{"compound": "Fe6CdSi", "space_group": "R-3m", "method": "r2SCAN", "magnetic moment [μB/atom]": 1.89}